Calculated properties

tetragonal rutile SnO$_{2}$, Ta-Zn pair (Ta$_\text{Sn}$–Zn$_\text{Sn}$), charge 0, spin 1/2, about Cs symmetry, nucleus: Sn with 6 O at 2.01 to 2.08 Å, 4.7 Å from the atom with the most spin by HSE06 (remark: the isotropic part lacks core polarization) → ¹¹⁹Sn isotropic hyperfine parameter 14.8 MHz, axial component b of the tin-119 hyperfine tensor (A∥ = A$_{iso}$ + 2b) 0.33 MHz
monoclinic Ga$_{2}$O$_{3}$, Fe-Sn pair (Fe$_\text{Ga}$–Sn$_\text{Ga}$), charge +1, spin 5/2, on the Ga site with 6 O at a mean 2.00 Å and the Ga site with 6 O at a mean 2.00 Å, about C1 symmetry, nucleus: Sn with 6 O at 2.01 to 2.10 Å, part of the defect, 3.19 Å from the atom with the most spin by PBEsol on HSE06 geometries (remark: the isotropic part lacks core polarization) → ¹¹⁹Sn isotropic hyperfine parameter -0.82 MHz, axial component b of the tin-119 hyperfine tensor (A∥ = A$_{iso}$ + 2b) -0.72 MHz
monoclinic HfO$_{2}$ [P2$_{1}$/c], C-Sn pair (C$_\text{O}$–Sn$_\text{Hf}$), charge +1, spin 1/2, on the O site with 3 Hf at a mean 2.08 Å, about C1 symmetry, nucleus: Sn with 5 O at 2.06 to 2.19 Å and 1 C at 2.14 Å, part of the defect, 2.14 Å from the atom with the most spin by PBEsol on HSE06 geometries (remark: this charge is never the stable one; the isotropic part lacks core polarization) → ¹¹⁹Sn isotropic hyperfine parameter 705 MHz, axial component b of the tin-119 hyperfine tensor (A∥ = A$_{iso}$ + 2b) 6.18 MHz
α-quartz SiO2 [P3221], S on O's site next to Sn on Si's site, charge +1, spin 1/2, about C1 symmetry, nucleus: Sn with 3 O at 1.88 to 1.91 Å and 1 S at 2.45 Å, part of the defect, 2.45 Å from the atom with the most spin by PBEsol on HSE06 geometries (remark: the isotropic part lacks core polarization) → ¹¹⁹Sn isotropic hyperfine parameter 181 MHz, axial component b of the tin-119 hyperfine tensor (A∥ = A$_{iso}$ + 2b) 7.96 MHz
C [Fd-3m], Sn on C's site next to a vacancy of C, charge -1, spin 1/2, about C2h symmetry, nucleus: Sn with 6 C at 2.08 to 2.09 Å, part of the defect, 2.09 Å from the atom with the most spin by PBEsol on HSE06 geometries (remark: not a gapped ground state in this method; the isotropic part lacks core polarization) → ¹¹⁹Sn isotropic hyperfine parameter 512 MHz, axial component b of the tin-119 hyperfine tensor (A∥ = A$_{iso}$ + 2b) -13.8 MHz
bixbyite In2O3 [Ia-3], Sn on In's site next to Zn on In's site, charge +1, spin 1/2, on the In site with 6 O at a mean 2.19 Å and the In site with 6 O at a mean 2.19 Å, about C1 symmetry, nucleus: Sn with 6 O at 2.06 to 2.14 Å, part of the defect, 5.67 Å from the atom with the most spin by r²SCAN on HSE06 geometries (remark: a lower, rearranged state exists; the isotropic part lacks core polarization) → ¹¹⁹Sn isotropic hyperfine parameter 5.53 MHz, axial component b of the tin-119 hyperfine tensor (A∥ = A$_{iso}$ + 2b) -0.12 MHz
diamond-cubic Ge [Fd-3m], Sn on Ge's site next to interstitial H, at the measured lattice, charge 0, spin 1/2, about C3v symmetry, nucleus: Sn with 4 Ge at 2.60 to 2.84 Å, part of the defect and with the most spin by DD-PBE0 on HSE06 geometries (remark: this charge is never the stable one; sensitive to the k-mesh; rough, as it's sensitive to the k-mesh; the isotropic part lacks core polarization) → ¹¹⁹Sn isotropic hyperfine parameter -1893 MHz, axial component b of the tin-119 hyperfine tensor (A∥ = A$_{iso}$ + 2b) -222 MHz